Compound & Space group & Functional & Electrons per atom (filled shells, Ag 4d) & Band centre from the Fermi level (filled shells, Ag 4d) [eV] & Electrons per atom (filled shells, In 5s) & Band centre from the Fermi level (filled shells, In 5s) [eV] & Electrons per atom (filled shells, In 5p) & Band centre from the Fermi level (filled shells, In 5p) [eV] \\
\hline
Sr$_6$AgIn$_3$ & P2$_1$/m & r2SCAN & 9.9 & -4.86 & 1.6 & -5.13 & 3.1 & -1.17 \\